## ZrNi₃Ge₂ (P6₃/mmc)
MACE-MPA-0 (machine-learned potential) results
formation energy: -0.54 eV per atom

## In₆GaAs₆Sb (Cm), Te_As defect (site 2 of 6), 1 in 18
DFT-r2SCAN results
computed energy separation between the highest filled and lowest empty states: 0.000 eV

## Ba₈SbAs₃H₄ (I4mm)
DFT-HSE06 results
computed E_gap: 1.28 eV

## SrMg₂SbBi (Cm)
PET-OMat-S (machine-learned potential) results
average volume per atom: 31.8 Å³/atom

## RhCo₂ (P4/nmm)
DFT-PBEsol results
density of states within about 0.2 eV of the Fermi energy: 1.306 states/eV per atom
spin polarisation of the electronic states near the Fermi level: -27.30 %
GH: 123.6 GPa
modulus of elasticity (Hill average): 317.5 GPa
elastic constant C11: 433.5 GPa
elastic constant C12: 113.0 GPa

## Fe₂Ni₇ (0001) surface (P3̄1m), 6.0 Å film
DFT-HSE06 results
computed E_gap: 0.00 eV

## CdHg2Te3 (Cc), (010) surface, 13.8 Å film
N12 results
electron affinity χ: 4.18 eV

## rock-salt LiI (110) surface, 10.5 Å film
DFT-PBEsol results
electron affinity χ: 2.10 eV
lab value: LiI (Fm-3m): electron affinity 1.4 eV

## MgScNi (001) surface (Cmcm), 5.7 Å film
DFT-HSE06 results
work function: 3.66 eV

## Ba2Pt2Al (R-3m), (11-20) surface, 8.7 Å film
DFT-r2SCAN results
surface energy per unit area: 0.63 J/m^2

## NaAuS2O8 (P21/c), neutral O vacancy (site 2 of 4), 48-atom cell
HSEsol results
remark: doubtful
computed widest gap in the density of states around EF: 3.071 eV

## kutnohorite CaMnC₂O₆
LDA+U results
maximum site-projected spin moment: 4.664 Bohr magnetons